Calculated properties

α-phase AlF3(11-20), ligand transfer F* + Si(CH3)4 → CH3* + SiF(CH3)3, which hands CH3 to a top Al atom (originally bonded to 5 F), 1.39 nm² cell; rev-vdW-DF2//r²SCAN+rVV10 (remark: not checked against measurements); ΔE of the deepest bound state found vs. the separated reactants -1.12 eV; E(separated products) − E(most strongly bound state found) 1.29 eV
fluorinated hexagonal wurtzite (P6_3mc) ZnO(10-10) with 11.9 F/nm², ligand transfer F* + Al(CH3)3 → CH3* + AlF(CH3)2, which hands CH3 to a top Zn atom (originally bonded to 4 F and 1 O), 1.34 nm² cell; r²SCAN+rVV10 (remark: not checked against measurements; the surface is metastable, as it has a lower form); ΔE of the deepest bound state found vs. the separated reactants -2.47 eV; E(separated products) − E(most strongly bound state found) 1.93 eV